First-principles data

- Sc8Ni6InSn (P2/m): PBEsol average volume per atom 16.8 Å³/atom
- Hg2AgBSe4 (I-4): PBEsol average volume per atom 23.5 Å³/atom
- TaTl2Cl6 (P-3m1): r²SCAN average volume per atom 27.1 Å³/atom
- Zr3Fe2Cu (P4/mmm): r²SCAN average volume per atom 16.2 Å³/atom